Simulation summary

Task: estimate the r2SCAN+U result for K$_{2}$MnCrO$_{4}$ (space group I$\bar{4}$, no. 82).
Answer: energy of formation -1.99 eV/atom

Q: What does r2SCAN+rVV10 give for Cs$_{2}$Pb$_{2}$S$_{3}$ (space group I2$_{1}$3, no. 199)?
A: The energy of formation is -0.93 eV/atom.

Task: estimate the GGA-PBE result for Hf$_{2}$BSe MAX phase.
Answer: energy of formation -1.04 eV/atom

Task: estimate the GGA-PBE result for LiLuAs (space group P4/nmm, no. 129).
Answer: energy of formation -0.94 eV/atom

Q: What does vdW-DF-cx give for NbSe$_{2}$Cl$_{2}$ (space group C2/m, no. 12)?
A: The energy of formation is -1.04 eV/atom.

Task: estimate the r2SCAN+U result for Bi$_{2}$CuTiO$_{6}$ (space group P2$_{1}$/c, no. 14).
Answer: energy of formation -1.80 eV/atom

Task: estimate the r²SCAN result for BaAl$_{2}$ (space group P6$_{3}$/mmc, no. 194).
Answer: energy of formation -0.20 eV/atom

Q: What does r²SCAN give for Cs6MgSi8 (space group Pa-3)?
A: The energy of formation is -0.14 eV/atom.

Task: estimate the r²SCAN result for CsO$_{3}$Ru (space group No. 59).
Answer: energy of formation -1.40 eV/atom

Q: What does r²SCAN give for LaSbTe (space group Pnma, no. 62)?
A: The energy of formation is -1.48 eV/atom.

Task: estimate the r2SCAN+rVV10 result for K$_{2}$Ag$_{2}$SiTe$_{4}$ (space group P2/c, no. 13).
Answer: energy of formation -0.56 eV/atom

Q: What does r²SCAN give for LiTaS$_{2}$ (space group R3m, no. 160)?
A: The energy of formation is -1.43 eV/atom.